Simulation summary

crystal	space group	case	theory	remark	result	lab value
KY6O6	I4/mmm	-	r2SCAN+rVV10	-	heat of formation -2.9 eV atom⁻¹	-
trigonal In₂Se	No. 164	-	r2SCAN+rVV10	-	bulk modulus B0 36 GPa	-
monoclinic Ca₈As₂S₅	No. 14	-	DFT-r2SCAN	-	average volume per atom 25 Å³/atom	-
rhombohedral KSb(PO₄)₂	No. 148	-	DFT-r2SCAN	-	net magnetization 0.0 μB per atom	-
trigonal MgZn₄Te₅	No. 156	-	r2SCAN+rVV10	-	modulus of rigidity (G) 21 GPa; elastic modulus 55 GPa	-
GdGaAl22Ge6O48	P1	-	DFT-r2SCAN	-	crystal density 4.31 g cm⁻³; E_compound − E_competing phases 35 meV per atom; cohesive energy (E_coh) 6.07 eV atom⁻¹	-
trigonal KHf₂N₃	No. 164	-	DFT-r2SCAN	-	weighted surface energy γ̄ (Wulff shape) 1.07 J m⁻²; area fraction of the dominant facet family in the Wulff shape 62 %; Wulff shape flatness 1.55; elongation ratio of the Wulff shape 1; equilibrium crystal shape (ECS) sphericity Ψ 0.83; formation energy of a 5 nm nanoparticle -1.476 eV atom⁻¹	-
Li2TaNbO4	Pm	-	HSE06 with spin-orbit coupling	-	offset of the lowest direct bandgap above the fundamental bandgap (HSE06 hybrid functional with spin–orbit interaction) 0.21 eV; HSE06 band gap reduction due to spin-orbit coupling 0.02 eV	-
Ga8Al7Ge2SiAs14	Cm	(001) surface	DFT-r2SCAN	on the Ga2Al2GeAs3 side of (001), N next to Al, H to Ge	NH₃ dissociation barrier relative to the adsorbed molecule at the r2SCAN level 0.98 eV; r2SCAN dissociative adsorption energy of NH₃ (adjacent fragments) -0.96 eV; energy of the NH₃ dissociation transition state with the r2SCAN functional -0.6 eV	-
orthorhombic Ag₃PTe₄	No. 31	-	DFT-HSE06	-	hole Fermi surface complexity factor (HSE06) 1.0; HSE06 hole effective mass along the lightest direction 0.14 m0; mh* in the heaviest direction (HSE06) 0.75 m0; min[E_VB1(k) − E_VB2(k)] for the top two valence bands near the VBM (HSE06) 0.19 eV; assured p-type complexity factor at the HSE06 level 1.0; assured hole density-of-states effective mass (HSE06) 0.29 m0	-
(101) tetragonal CaNb₂Ga₄ surface	No. 139	-	DFT-r2SCAN	-	surface energy 1.4 J m⁻²	-
monoclinic BeCrV₅B₇As₂O₃₂	No. 3	-	r2SCAN+rVV10	-	average volume per atom 13 Å³/atom	-
cubic Ga₂Si₂O₅	No. 225	-	DFT-HSE06	-	net magnetization 0.0 μB per atom	-
LaY3Al4O12	Pm	-	DFT-r2SCAN	-	average volume per atom 10 Å³/atom	-
tetragonal SrGeN₂	No. 122	-	an optimally tuned hybrid (PBE-based, with a spin-orbit correction)	-	min. direct gap minus Eg (optimally tuned hybrid DFT) 0.00 eV	-
hexagonal Rh₃SnBi₂	No. 191	-	r2SCAN+rVV10	-	crystal density 11.34 g cm⁻³; E_compound − E_competing phases 207 meV per atom; cohesive energy (E_coh) 4.45 eV atom⁻¹; N(EF) 0.62 per eV per atom	-
monoclinic La₂TiO₅	No. 15	-	DFT-HSE06	-	calculated min. direct gap 5.81 eV; crystal density 5.02 g cm⁻³; E_compound − E_competing phases 38 meV per atom	La2TiO5 (Pnma): density = 5500 kg/m³
tetragonal CdGa₂GeAs₄	No. 121	-	DFT-r2SCAN	-	average volume per atom 24 Å³/atom	-
orthorhombic Ba₁₆Ag₁₅Sb₁₅PH	No. 38	-	r2SCANh	-	net magnetization 0.0 μB per atom	-
(132) tetragonal CdBe₄Te₅ surface	No. 82	-	r2SCAN+rVV10	-	surface energy 0.5 J m⁻²	-
GdPaZr6O16	I-4m2	-	DFT-r2SCAN	the magnetic order is undecided	max. atomic moment 6.87 Bohr magnetons; μ_0M_s 0.29 T; energy change from FM to the most stable non-FM ordering -1 meV per magnetic atom	-
triclinic Y₇NbSn₁₆	No. 2	-	DFT-r2SCAN	-	average volume per atom 26 Å³/atom	-
SrLuScGa2OS6	P312	-	DFT-r2SCAN	-	high-frequency dielectric constant ε∞ (r2SCAN) 5.25	-
(11-1) monoclinic ZnSiS₃ surface	No. 12	-	DFT-r2SCAN	-	surface energy 0.2 J m⁻²	-
(010) monoclinic FeRuIrGe surface	No. 11	-	DFT-r2SCAN	-	work function φ 4.9 eV	-
Sr2BiScO6	P21/c	-	DFT-HSE06	-	calculated min. direct gap 3.83 eV; calculated Eg (with SOC) 3.75 eV	-
V2WSi	P42/mmc	-	DFT-r2SCAN	-	net magnetization 0.0 μB per atom	-
rhombohedral Ca₂HgO₂(O₂)	No. 166	-	DFT-r2SCAN	-	net magnetization 0.0 μB per atom	-
(111) tetragonal LaCuGeN surface	No. 129	-	RPBE	-	ΔE_N (RPBE) 0.68 eV	-
orthorhombic MgZnBe₂Te₄	No. 20	-	HSE06 with spin-orbit coupling where it matters, at 300 K	-	m*_DOS,h (HSE06) 0.52 m0	-
monoclinic BiScO₄	No. 13	-	DFT-r2SCAN	-	net magnetization 0.0 μB per atom	-
tetragonal PrOI	No. 129	-	DFT-r2SCAN	-	bulk modulus B0 24 GPa	-